orthorhombic Mn4BaKP4 in Cmmm by r2SCAN+DMFT at 600 K with a fixed double counting → percentage of magnetic-ion-derived states at the poorer edge of the DMFT gap Eg, reported as 0 if Eg is zero or set by a wide band 0.00 %
A15 V3Ge in Pm-3n, (210) face by DFT-r2SCAN → vacuum work function 4.22 eV